Simulation summary

(111)-oriented La$_{3}$YO surface (Pm$\bar{3}$m, cubic)
functional: r2SCAN+rVV10
surface energy: 1.07 J/m2

(100)-oriented LiBa$_{2}$In$_{7}$ surface (P$\bar{4}$m2, tetragonal)
functional: r2SCAN+rVV10
surface energy: 0.79 J/m2

BaRh2Si2 (P21/c), (100) surface
functional: r2SCAN meta-GGA
surface energy: 1.26 J/m2

chalcopyrite AgGaSe2 (I-42d), (110) surface
functional: r2SCAN meta-GGA
surface energy: 0.34 J/m2

hexagonal Sb2Te (P-3m1), (01-11) surface
functional: r2SCAN+rVV10
surface energy: 0.47 J/m2

(001)-oriented Ho$_{2}$Mg surface (Cmcm, orthorhombic)
functional: r2SCAN+rVV10
surface energy: 1.20 J/m2

(10$\bar{1}$1)-oriented GdNi$_{3}$ surface (R$\bar{3}$m, rhombohedral)
functional: r2SCAN meta-GGA
surface energy: 1.78 J/m2

(20$\bar{1}$)-oriented Mn$_{3}$Pd$_{7}$ surface (C2/m, monoclinic)
functional: r2SCAN+rVV10
surface energy: 2.12 J/m2

KAlTiO4 (P31c), (10-12) surface
functional: r2SCAN meta-GGA
remark: may be polar
surface energy: 1.26 J/m2

(011)-oriented MnFe$_{14}$Ga surface (Cmmm, orthorhombic)
functional: r2SCAN meta-GGA
surface energy: 2.20 J/m2

(10$\bar{1}$1)-oriented Sc$_{3}$GeN$_{2}$ surface (P6$_{3}$/mmc, hexagonal)
functional: r2SCAN meta-GGA
surface energy: 1.62 J/m2

GaZr3N2 (P63/mmc), (10-10) surface
functional: r2SCAN meta-GGA
surface energy: 1.59 J/m2

Nb6AlSn (Pm-3), (210) surface
functional: r2SCAN meta-GGA
surface energy: 2.07 J/m2

(001)-oriented Th$_{3}$C$_{2}$O surface (Immm, orthorhombic)
functional: r2SCAN+rVV10
surface energy: 1.56 J/m2

(0001)-oriented NiAs$_{2}$O$_{6}$ surface (P$\bar{3}$1m, trigonal)
functional: r2SCAN meta-GGA
remark: may be polar
surface energy: 2.08 J/m2

Er1 Fe6 Ge6(10-10) surface (P6/mmm, hexagonal)
functional: r2SCAN meta-GGA
surface energy: 1.34 J/m2

(001)-oriented La$_{4}$SnBi$_{2}$ surface (I$\bar{4}$2d, tetragonal)
functional: DFT (PBEsol)
surface energy: 0.88 J/m2

Li2BaPb3 (P6/mmm), (10-10) surface
functional: DFT (PBEsol)
surface energy: 0.50 J/m2

(01$\bar{1}$8)-oriented Sc$_{2}$ZrCo$_{9}$ surface (R$\bar{3}$m, rhombohedral)
functional: r2SCAN meta-GGA
surface energy: 2.23 J/m2

Ir3Ni2Tb(10-10) slab (P6/mmm), treated as non-magnetic
functional: r2SCAN meta-GGA
surface energy: 2.38 J/m2

(210)-oriented double perovskite Ba$_{2}$NiMoO$_{6}$ surface
functional: r2SCAN+U
surface energy: 1.14 J/m2

(011)-oriented Ni$_{4}$SnAs$_{3}$ surface (Imm2, orthorhombic), ISPIN = 1
functional: r2SCAN meta-GGA
surface energy: 0.92 J/m2

(201)-oriented ordered Zr$_{0.75}$Ti$_{0.25}$N surface (Cmmm, orthorhombic)
functional: r2SCAN meta-GGA
surface energy: 1.51 J/m2

(122)-oriented Ti$_{4}$Fe$_{2}$As$_{3}$ surface (Amm2, orthorhombic)
functional: r2SCAN meta-GGA
surface energy: 1.61 J/m2

Co$_{2}$P (dicobalt phosphide) (Pnma, orthorhombic), (100)-oriented surface
functional: r2SCAN meta-GGA
surface energy: 1.94 J/m2

(01$\bar{1}$2)-oriented Sc$_{5}$Ti$_{3}$N$_{8}$ surface (R$\bar{3}$m, rhombohedral)
functional: r2SCAN meta-GGA
surface energy: 1.42 J/m2

(331)-oriented UMn surface (Fd$\bar{3}$m, cubic)
functional: DFT (PBEsol)
surface energy: 2.52 J/m2

(3$\bar{2}$$\bar{1}$2)-oriented ordered Ga$_{0.25}$Al$_{1.75}$O$_{3}$ surface (R$\bar{3}$, rhombohedral)
functional: r2SCAN meta-GGA
surface energy: 1.92 J/m2

(113)-oriented Bi$_{4}$O$_{4}$Se$_{3}$ surface (Amm2, orthorhombic)
functional: r2SCAN meta-GGA
surface energy: 0.39 J/m2

(100)-oriented pseudobrookite ferric titanate surface
functional: r2SCAN+U
surface energy: 1.03 J/m2

(10$\bar{1}$2)-oriented Mg$_{2}$CdO$_{3}$ surface (P$\bar{3}$m1, trigonal)
functional: r2SCAN+rVV10
surface energy: 1.07 J/m2

(100)-oriented KNiSbO$_{4}$ surface (C2, monoclinic)
functional: r2SCAN+U
surface energy: 0.44 J/m2